Calculated properties

formula	symmetry	system	theory	³⁵Cl NQCC [MHz]	∫(ρ↑ − ρ↓) dV over the atom's Voronoi cell [electrons]
monoclinic ZrO2	P21/c	Al on Zr's site next to Cl on O's site, charge -1, spin 1/2, on the O site with 3 Zr at a mean 2.09 Å, about C1 symmetry, nucleus: Cl with 1 Al at 2.33 Å and 2 Zr at 2.52 to 2.53 Å, part of the defect, 2.52 Å from the atom with the most spin	r2SCAN on HSE06 geometries	-14.9	0.009